First-principles data

HSE06+SOC run on nevskite (BiSe) (P-3m1), electrons finished: highest power factor normalised by the relaxation time at 300 K = 5.7 ×10¹⁰ W/(m K² s), highest power factor normalised by the relaxation time at 600 K = 16 ×10¹⁰ W/(m K² s), highest power factor normalised by the relaxation time at 900 K = 24 ×10¹⁰ W/(m K² s)
r2SCAN shifted to the HSE06 gap run on PdAcTeO6 (P-31c, #163) finished: E_onset (direct absorption, α = 10/μm) = 2.71 eV
r²SCAN run on Zr2FeCu (P4/mmm) (remark: With all its spins parallel, the crystal lies 6.4 meV per spin above this order in r2SCAN, which is far more than in the model. So its spins don't follow the model, and none of these values can be relied on) finished: mean spins by Hirshfeld partitioning (Fe) = 1.72 μB
HSE06+SOC run on Sc2Ba3S6 (I4/mmm, #139), hole transport finished: peak thermoelectric power factor per relaxation time at 900 K for a thermopower magnitude of 100 μV/K or more = 20 ×10¹⁰ W/(m K² s)
r2SCAN+rVV10 run on MnMg2Te3 (Cc, #9) finished: Te rms displacement from equilibrium along a, ⟨u_a²⟩^(1/2), at 298 K = 0.132 Å, u_rms(Te) along b at 298 K = 0.131 Å, square root of the c-axis mean-square displacement (MSD) of Te at 298 K = 0.132 Å
HSE run on In2O2.938Se0.062 (Ia-3, #206), statistically disordered mixed crystal finished: calculated E_g = 1.7 eV
r²SCAN run on Y2AuAl6Ge4 (R-3m), 197Au Mössbauer spectrum finished: quadrupole splitting (QS) at the Au site = 0.89 mm/s, EFG tensor eigenvalue V_zz for Au = 8.36 ×10²¹ V/m², electric field gradient asymmetry η at the gold nucleus = 0.00
r²SCAN run on AuSc2Y (Cmcm, #63) finished: EFG tensor eigenvalue V_zz for Au = 37.8 ×10²¹ V/m², electric field gradient asymmetry η at the gold nucleus = 0.04, absolute value of the nuclear quadrupole coupling constant of gold = 500 MHz, highest pure quadrupole resonance frequency of gold = 250 MHz
r²SCAN run on PtPd7Fe4 (P-1, #2) finished: EFG tensor eigenvalue V_zz for Pt = 6.99 ×10²¹ V/m², electric field gradient asymmetry η at the platinum nucleus = 0.53
r2SCAN+SOC run on CrN (I4/m) finished: chromium orbital moment m_orb for S ∥ a = -0.011 μB
r2SCAN+rVV10 and r2SCAN run on BAsO3 (P2_1/c, #14) finished: hole polaron effective mass = 9.7 m0
r²SCAN run on SrSi6N8 (Imm2, #44) finished: refractive index n_a (E ∥ a) = 2.052, refractive index for light polarized along the b axis = 2.070, refractive index for light polarized along the c axis = 2.106